DFT results

- CoNi7Si8 in P-1, interstitial Al: r2SCAN (remark: with one Ni atom pushed out of its site) V(host + one Al atom) − V(host) 18.6 Å³
- c-Zr$_3$N$_4$ in I$\bar{4}$3d, no. 220, aluminum interstitial: r2SCAN V(host + one Al atom) − V(host) 35.6 Å³, net spin moment change of the simulation cell after inserting one aluminum atom 0.00 μ_B
- ordered Ge$_{0.3125}$Si$_{0.6875}$ in P1, no. 1, aluminum interstitial: r2SCAN V(host + one Al atom) − V(host) 10.8 Å³, net spin moment change of the simulation cell after inserting one aluminum atom 0.00 μ_B
- ordered Hg$_{0.2}$Cd$_{0.8}$Te in R3m, no. 160, aluminum interstitial: r2SCAN+rVV10 V(host + one Al atom) − V(host) 25.2 Å³, net spin moment change of the simulation cell after inserting one aluminum atom 0.00 μ_B
- tantalum nitride (Ta$_4$N$_5$) in I4/m, no. 87, aluminum interstitial: r2SCAN V(host + one Al atom) − V(host) 3.1 Å³, net spin moment change of the simulation cell after inserting one aluminum atom 0.00 μ_B
- magnesium boride (MgB$_7$) in Imma, no. 74, aluminum interstitial: r2SCAN V(host + one Al atom) − V(host) 13.3 Å³, net spin moment change of the simulation cell after inserting one aluminum atom 0.00 μ_B
- niobium nitride (Nb$_4$N$_5$) in I4/m, no. 87, aluminum interstitial: r2SCAN V(host + one Al atom) − V(host) 3.1 Å³, net spin moment change of the simulation cell after inserting one aluminum atom 0.00 μ_B
- Ga$_2$SiTe in I$\bar{4}$2d, no. 122, aluminum interstitial: r2SCAN+rVV10 (remark: with one Ga atom pushed out of its site) V(host + one Al atom) − V(host) 23.0 Å³
- In3AlN4 in Cm, interstitial Al: r2SCAN V(host + one Al atom) − V(host) 15.0 Å³, net spin moment change of the simulation cell after inserting one aluminum atom 0.00 μ_B